Simulation summary

Formula; Symmetry; Theory; Nearest neighbours (Ti–C) [Å]; Nearest neighbours (Ti–P) [Å]; Nearest neighbours (Ti–As) [Å]
Ti4C2AsP; P-6m2; r2SCAN; 2.17; 2.50; 2.61